Computed values

formula	symmetry	case	theory	remark	result
IrCoAl2	-	thin (110)-oriented layer, ≈10-Å-thick layer	r2SCAN meta-GGA	-	net magnetization 0.09 μ_B/atom
Au5Cu4	-	thin (001)-oriented layer, approximately 7 Å thick, with Zn on the outermost Au sites	r2SCAN meta-GGA	doubtful	density of states within about 0.2 eV of the Fermi energy 0.362 states/eV per atom
CrCo7	P-6m2	neutral vacancy on the Co sublattice (site 3 of 3), Co-rich environment, 24 atoms per supercell	PET-OMat-S (machine-learned potential)	-	E_form 1.87 eV
IrRhCuSi	F-43m	-	r2SCAN meta-GGA	-	density of states within about 0.4 eV of the Fermi energy 0.385 states/eV per atom
Ti3Ga	Pm-3n	-	HISS	-	density of states within about 0.4 eV of the Fermi energy 0.930 states/eV per atom
In3P2As	P63mc	(10-10) surface plane, 10.9 Å thick layer	DFT (PBEsol)	-	ionization energy 4.98 eV
Hf2AlN MAX phase	-	(10-10) surface plane, 13.7 Å thick layer	r2SCAN meta-GGA	-	mean nearest-neighbour (NN) spacing 2.375 angstrom; separation of the film's two opposite outermost atomic planes 12.34 angstrom; minimum interatomic distance 2.179 angstrom
Cd5SSeTe3	P1	In substituting for Cd (next to 1 S, 2 Se and 1 Te), 1 in 15	DFT-LDA	doubtful: it includes the strain energy of another functional's geometry	substitution energy E_sub 0.75 eV
Au8Ge	I4/mmm	(110) surface, 12.3 Å film	PET-OMat-S (machine-learned potential)	-	surface formation energy 0.80 J/m²
Si4C	Imm2	Ga dopant on a Si site (site 2 of 5), 1 out of 40	r2SCAN meta-GGA	-	substitution energy E_sub 0.53 eV
NbVNi12In2	I4/mmm	-	DFT (PBEsol)	-	average volume per atom 11.9 Å3/atom
Ca5Mg	P-6m2	neutral H interstitial, 24-atom cell, Mg-rich	r2SCAN+D3(BJ)	-	E_form -0.99 eV